Computed values

fluorinated α-Al2O3(0001), with 10.2 F per nm², reaction Al(NMe2)2* + F* + HNMe2(g) → Al(NMe2)3* + HF(g) at a top Al atom (originally bonded to 3 F and 3 O), in a rebuilt form of the surface, 1.37 nm² cell; rev-vdW-DF2//r2SCAN+rVV10 (remark: not checked against measurements; a state may be metastable; the starting site has a lower form; the surface has many rebuilt forms, and lower ones may exist); ligand uptake energy (negative = exothermic) 1.31 eV